Calculated properties

## TbBr (space group R3̄m), (0001) face
r2SCAN+D4 results
surface energy: 0.09 J/m^2

## ThCr₂Si₂C (space group P4/mmm), (102) face
r²SCAN results
surface energy: 1.77 J/m^2

## ZrOsSi (space group Pnma), (100) face
r²SCAN results
surface energy: 2.44 J/m^2

## TmPt₃Ga₂ (space group P6₃/mmc), (101̄2) face
r²SCAN results
surface energy: 1.52 J/m^2